First-principles data

r2SCAN+SOC run on ammonium carbamodithioate (Cc, No. 9) finished: VB spin splitting = 3 meV, magnitude of the conduction-band spin splitting = 0.00 meV
r2SCAN+SOC run on K2ZnCr4O14·2H2O (P-1) finished: VB spin splitting = 0.00 meV, valence-band spin-splitting constant = 0.00 eV Å, magnitude of the conduction-band spin splitting = 0.00 meV, spin-splitting coefficient α for conduction electrons = 0.00 eV Å
r2SCAN+SOC run on Ba2Se3 (C2/m, No. 12) finished: VB spin splitting = 0.00 meV, valence-band spin-splitting constant = 0.00 eV Å, magnitude of the conduction-band spin splitting = 0.00 meV, spin-splitting coefficient α for conduction electrons = 0.00 eV Å
r2SCAN+SOC run on Ca3SbN (P63/mmc, No. 194) finished: VB spin splitting = 0.00 meV, valence-band spin-splitting constant = 0.00 eV Å, magnitude of the conduction-band spin splitting = 0.00 meV, spin-splitting coefficient α for conduction electrons = 0.00 eV Å
r2SCAN+SOC run on K3NaO(NO2)2 (Immm, No. 71) finished: VB spin splitting = 0.00 meV, valence-band spin-splitting constant = 0.00 eV Å, magnitude of the conduction-band spin splitting = 0.00 meV, spin-splitting coefficient α for conduction electrons = 0.00 eV Å
r2SCAN+SOC run on Fr2CaCl4 (I4/mmm) finished: VB spin splitting = 0.00 meV, valence-band spin-splitting constant = 0.00 eV Å, magnitude of the conduction-band spin splitting = 0.00 meV, spin-splitting coefficient α for conduction electrons = 0.00 eV Å
r2SCAN+SOC run on CsTa2(P3O10)(PO4)2 (P-1, No. 2) finished: VB spin splitting = 0.00 meV, valence-band spin-splitting constant = 0.00 eV Å, magnitude of the conduction-band spin splitting = 0.00 meV, spin-splitting coefficient α for conduction electrons = 0.00 eV Å
r2SCAN+SOC run on K2BaThO4 (P2/m, No. 10) finished: VB spin splitting = 0.00 meV, valence-band spin-splitting constant = 0.00 eV Å, magnitude of the conduction-band spin splitting = 0.00 meV, spin-splitting coefficient α for conduction electrons = 0.00 eV Å
r2SCAN+SOC run on RbK2ZnCl5 (I4/mcm, No. 140) finished: VB spin splitting = 0.00 meV, valence-band spin-splitting constant = 0.00 eV Å, magnitude of the conduction-band spin splitting = 0.00 meV, spin-splitting coefficient α for conduction electrons = 0.00 eV Å
r2SCAN+SOC run on In3Ga5O12 (Ia-3d, No. 230) finished: VB spin splitting = 0.00 meV, valence-band spin-splitting constant = 0.00 eV Å, magnitude of the conduction-band spin splitting = 0.00 meV, spin-splitting coefficient α for conduction electrons = 0.00 eV Å
r2SCAN+SOC run on Pb2PoI2 (R-3m, No. 166) finished: VB spin splitting = 0.00 meV, valence-band spin-splitting constant = 0.00 eV Å, magnitude of the conduction-band spin splitting = 0.00 meV, spin-splitting coefficient α for conduction electrons = 0.00 eV Å
r2SCAN+SOC run on Cs2CdCl3F (Immm, No. 71) finished: VB spin splitting = 0.00 meV, valence-band spin-splitting constant = 0.00 eV Å, magnitude of the conduction-band spin splitting = 0.00 meV, spin-splitting coefficient α for conduction electrons = 0.00 eV Å
r2SCAN+SOC run on AgHfO(AsO4) (C2/c) finished: VB spin splitting = 0.00 meV, valence-band spin-splitting constant = 0.00 eV Å, magnitude of the conduction-band spin splitting = 0.00 meV, spin-splitting coefficient α for conduction electrons = 0.00 eV Å
r2SCAN+SOC run on C12H5Cl5 (P-1, No. 2) finished: VB spin splitting = 0.00 meV, valence-band spin-splitting constant = 0.00 eV Å, magnitude of the conduction-band spin splitting = 0.00 meV, spin-splitting coefficient α for conduction electrons = 0.00 eV Å
r2SCAN+SOC run on potassium cyanide (Cc, No. 9) finished: VB spin splitting = 1 meV, magnitude of the conduction-band spin splitting = 0.00 meV
r2SCAN+SOC run on Li4ZnN3H3 (Imm2, No. 44) finished: VB spin splitting = 0.00 meV, magnitude of the conduction-band spin splitting = 0.00 meV
r2SCAN+SOC run on RbAg2SbS4 (P3221, No. 154) finished: VB spin splitting = 0.00 meV, valence-band spin-splitting constant = 0.05 eV Å, magnitude of the conduction-band spin splitting = 0.00 meV
r2SCAN+SOC run on BYF (C2/m, No. 12) finished: VB spin splitting = 0.00 meV, valence-band spin-splitting constant = 0.00 eV Å, magnitude of the conduction-band spin splitting = 0.00 meV, spin-splitting coefficient α for conduction electrons = 0.00 eV Å
r2SCAN+SOC run on C19H13BF2N2O2 (Cc, No. 9) finished: VB spin splitting = 0.00 meV, magnitude of the conduction-band spin splitting = 0.00 meV
r2SCAN+SOC run on TlBiCr2O8 (P-3, No. 147) finished: VB spin splitting = 0.00 meV, valence-band spin-splitting constant = 0.00 eV Å, magnitude of the conduction-band spin splitting = 0.00 meV, spin-splitting coefficient α for conduction electrons = 0.00 eV Å
r2SCAN+SOC run on Na5Bi(P2O7)2 (P-1, No. 2) finished: VB spin splitting = 0.00 meV, valence-band spin-splitting constant = 0.00 eV Å, magnitude of the conduction-band spin splitting = 0.00 meV, spin-splitting coefficient α for conduction electrons = 0.00 eV Å
r2SCAN+SOC run on SrLaON (P4/mmm, No. 123) finished: VB spin splitting = 0.00 meV, valence-band spin-splitting constant = 0.00 eV Å, magnitude of the conduction-band spin splitting = 0.00 meV, spin-splitting coefficient α for conduction electrons = 0.00 eV Å
r2SCAN+SOC run on C8H7ClO2 (P21/c, No. 14) finished: VB spin splitting = 0.00 meV, valence-band spin-splitting constant = 0.00 eV Å, magnitude of the conduction-band spin splitting = 0.00 meV, spin-splitting coefficient α for conduction electrons = 0.00 eV Å
r2SCAN+SOC run on K4CdAs2 (R-3m) finished: VB spin splitting = 0.00 meV, valence-band spin-splitting constant = 0.00 eV Å, magnitude of the conduction-band spin splitting = 0.00 meV, spin-splitting coefficient α for conduction electrons = 0.00 eV Å
r2SCAN+SOC run on NaSbP2S6 (P21, No. 4) finished: VB spin splitting = 11 meV, valence-band spin-splitting constant = 0.10 eV Å, magnitude of the conduction-band spin splitting = 150 meV, spin-splitting coefficient α for conduction electrons = 0.68 eV Å
r2SCAN+SOC run on SrCaMgSi2O7 (P21, No. 4) finished: VB spin splitting = 0.00 meV, magnitude of the conduction-band spin splitting = 0.00 meV
r2SCAN+SOC run on (NH4)2Cd3(SO4)3(OH)2·2H2O (Cmc21, No. 36) finished: VB spin splitting = 0.00 meV, magnitude of the conduction-band spin splitting = 0.00 meV
r2SCAN+SOC run on CoAlCl6 (C2, No. 5) finished: VB spin splitting = 34 meV, magnitude of the conduction-band spin splitting = 0.00 meV
r2SCAN+SOC run on Ca4P2Te (Fd-3m, No. 227) finished: VB spin splitting = 0.00 meV, valence-band spin-splitting constant = 0.00 eV Å, magnitude of the conduction-band spin splitting = 0.00 meV, spin-splitting coefficient α for conduction electrons = 0.00 eV Å
r2SCAN+SOC run on GaSe2 (P-1) finished: VB spin splitting = 0.00 meV, valence-band spin-splitting constant = 0.00 eV Å, magnitude of the conduction-band spin splitting = 0.00 meV, spin-splitting coefficient α for conduction electrons = 0.00 eV Å
r2SCAN+SOC run on Ta12WO33 (C2) finished: VB spin splitting = 0.00 meV, magnitude of the conduction-band spin splitting = 0.00 meV
r2SCAN+SOC run on Pb2Zr3S8 (C2/m, No. 12) finished: VB spin splitting = 0.00 meV, valence-band spin-splitting constant = 0.00 eV Å, magnitude of the conduction-band spin splitting = 0.00 meV, spin-splitting coefficient α for conduction electrons = 0.00 eV Å